DFT results

β-Si3N4(0001) surface terminated with 6.0 NH2 and 6.0 NH per nm², band of the antisymmetric N-H stretch of weakly hydrogen-bonded NH2 bonded to Si (5 modes per cell) at the reacting site before the step N-MoF5* + NH3 → N-MoF4(NH2)* + HF (earlier: MoF6 binds at N-H and loses F as HF; one surface proton had also moved), 1.5 nm² cell by r2SCAN+rVV10 (remark: such values missed their lab check in r2SCAN+rVV10; rough for a hydrogen-bonded group) -> anharmonic wavenumber (Morse estimate) 3450 cm-1